Na2K3I3Br2 (space group No. 139); r²SCAN+rVV10; heat of formation: -1.66 eV/atom
CsCl-type AgLa (space group No. 221); r2SCAN meta-GGA; heat of formation: -0.26 eV/atom